[DFT (LDA)] NiSi (space group Pmmn, #59), +3.6% shear strain between [010] and [100]: average DOS within approximately ±0.2 eV of the Fermi level = 0.275 states/eV per atom, ⟨v_F⟩ = 5.877 10⁵ m/s, energy relative to the unstrained structure = 6.712 meV atom⁻¹, stress in shear = 5.353 GPa
[DFT (LDA)] hexagonal GaTe (space group P63/mmc, #194), at 2 GPa: average DOS within approximately ±0.2 eV of the Fermi level = 0.024 states/eV per atom
[vdW-DF-C09] Al3NiCoIrZr3 (space group P-62c, #190): average DOS within approximately ±0.4 eV of the Fermi level = 0.545 states/eV per atom
[mBJ] AgScO2 (space group P63/mmc, #194), on the lattice of LuAgO2: m_e* = 0.67 m_e
[DFT (r2SCAN)] MnFe3 (space group Pmma), +3% uniaxial strain along [100]: average volume per atom = 12.6 Å3/atom
[PBEsol+SOC] GaAu2Ti (space group P4/mmm, #123): average DOS within approximately ±0.2 eV of the Fermi level = 0.687 states/eV per atom, max. atomic spin moment m_s = 0.619 μB, maximum absolute local orbital moment = 0.021 μB
[SOGGA] Ru2Mo3V4 (space group P-3m1, #164): average DOS within approximately ±0.2 eV of the Fermi level = 0.694 states/eV per atom
[PBEsol+D3(BJ)] Cu2CeSi2 (space group I4/mmm, #139): average DOS within approximately ±0.2 eV of the Fermi level = 1.092 states/eV per atom